First-principles data

1. P42/mnm MgF2(100) on P42/mnm MgTa2O6(100): r2SCAN+rVV10 with HSE06 band edges VBO (film − the substrate) -2.46 eV, CBO (film − the substrate) 2.73 eV
2. hexagonal SrCuAs(10-10)/cubic BaSnO3(100) stack: r2SCAN+rVV10 with HSE06 band edges VBO (film − the substrate) 3.52 eV, CBO (film − the substrate) 1.46 eV